Calculated properties

orthorhombic W4V8Zr4C7N (space group Fmm2)
functional: DFT-r2SCAN
density of states within about 0.4 eV of the Fermi energy: 0.464 states/eV per atom
ΔE_mix vs. Pmma ZrV2WN2 and Pmma ZrV2WC2: 9.281 meV atom⁻¹

Y3SnTe2 (space group C2/c), P substituting for Te (site 2 of 2), 1 in 12
functional: r2SCAN+D3(BJ)
density of states within about 0.4 eV of the Fermi energy: 0.283 states/eV per atom

triclinic ordered PtSe1.2Te0.8 (space group P-1), neutral antisite Pt on the Te sublattice (Pt_Te) (site 1 of 2), 30-atom cell
functional: optB88-vdW
density of states within about 0.4 eV of the Fermi energy: 0.274 states/eV per atom

hexagonal Sn6V6Y (space group P6/mmm), In incorporated on the Sn sublattice (In_Sn) (6-fold site), 16.7% In
functional: DFT (LDA)
density of states within about 0.4 eV of the Fermi energy: 0.677 states/eV per atom

orthorhombic AuB (space group Fmmm)
functional: DFT-PBEsol
density of states within about 0.4 eV of the Fermi energy: 0.257 states/eV per atom

orthorhombic PtRhY (space group Imma), neutral antisite Rh on the Pt sublattice (Rh_Pt), 36-atom cell
functional: HISS
density of states within about 0.4 eV of the Fermi energy: 0.591 states/eV per atom

Ti4CuSi4 (space group C2/m), neutral Ti vacancy (7-fold site), 27-atom cell
functional: DFT-PBEsol
density of states within about 0.4 eV of the Fermi energy: 0.554 states/eV per atom

ScTiIr (space group P31m)
functional: TPSS
density of states within about 0.4 eV of the Fermi energy: 1.077 states/eV per atom

MoSi2-type AlCr2, Ge incorporated on the Al sublattice (Ge_Al), 1 in 9
functional: vdW-DF3-opt2
density of states within about 0.4 eV of the Fermi energy: 0.781 states/eV per atom

Ca2Ir5B4 (space group Fmmm), Cu substituting for Ir (site 3 of 3), 1 in 15
functional: AM05
density of states within about 0.4 eV of the Fermi energy: 0.230 states/eV per atom

TaSn2 (space group P3212), As substituting for Sn, 1 in 18
functional: DFT-r2SCAN
density of states within about 0.4 eV of the Fermi energy: 0.393 states/eV per atom

trigonal AlGa3N3P (space group P3m1)
functional: DFT-HSE06
density of states within about 0.4 eV of the Fermi energy: 0.030 states/eV per atom

monoclinic V2WNbS5Te3 (space group Pm)
functional: DFT (LDA)
density of states within about 0.4 eV of the Fermi energy: 0.652 states/eV per atom
max. atomic spin moment ms: 0.000 μ_B
spin polarization near the Fermi level: -3.65 %

Hf3NbAl2 (space group P-3m1)
functional: DFT-r2SCAN
density of states within about 0.4 eV of the Fermi energy: 0.750 states/eV per atom

tetragonal Ni4MnY2P3 (space group P-4m2), Re incorporated on the Mn sublattice (Re_Mn), 1 in 4
functional: DFT-PBEsol
density of states within about 0.4 eV of the Fermi energy: 0.603 states/eV per atom
spin polarization near the Fermi level: 9.83 %
total spin magnetic moment of the cell: 10.84 μ_B
max. atomic spin moment ms: 3.074 μ_B

tetragonal W2B (space group I4/mcm), Fe incorporated on the W sublattice (Fe_W), 6.25% Fe
functional: DFT-PBEsol
density of states within about 0.4 eV of the Fermi energy: 0.543 states/eV per atom
spin polarization near the Fermi level: -6.99 %
total spin magnetic moment of the cell: 1.147 μ_B
max. atomic spin moment ms: 1.193 μ_B